Formula & Space group & Case & Theory & Remark & Result \\
\hline
4H-SiC & P63mc & Be_Si-Be_Si pair, 4H polytype, charge -1, spin 1/2, on the hexagonal site of Si and the hexagonal site of Si, about C1 symmetry, nucleus: Si with 4 C at 1.84 to 1.93 Å, 1.87 Å from the atom with the most spin & r2SCAN on HSE06 geometries & - & integrated spin magnetization in the atom's Voronoi volume 0.002 electrons \\
zinc-blende InP & - & Ga_P defect, charge +3, spin 1/2, about Cs symmetry, nucleus: P with 4 In at 2.56 to 2.59 Å, 3.21 Å from the atom with the most spin, mean of 2 alike & HSE06 & this charge is never the stable one & integrated spin magnetization in the atom's Voronoi volume 0.086 electrons; s-projected spin magnetization within the atom's PAW sphere 0.006 electrons; p-orbital spin population in the atom's PAW sphere 0.044 electrons; integrated d spin density inside the atomic PAW sphere 0.001 electrons \\